First-principles data

Calculations on a substitutional Ba impurity at the Sr site (9-fold site) in BaSi2-type SrGe2 (1 of 8 replaced) with r²SCAN yield a substitution energy of 0.03 eV.

With r2SCAN+D4, we obtain for Ba3BiO (R-3m) a density of states within about 0.4 eV of the Fermi level of 0.513 states/eV per atom.